the gas-phase dissociative electron attachment e⁻ + RhO(OH)2 → RhO(OH) + OH⁻
functional: ωB97M-V//ωB97X-D3(BJ)
remark: not checked against measurements
thermochemical threshold energy at 0 K: 1.15 eV

gas-phase dissociative electron attachment e⁻ + HfCpF2 → HfF2 + Cp⁻
functional: B2GP-PLYP-D3(BJ)//ωB97X-D3(BJ)
remark: not checked against measurements; the spin-orbit correction may lower a closed shell slightly too much
thermochemical threshold energy at 0 K: 2.60 eV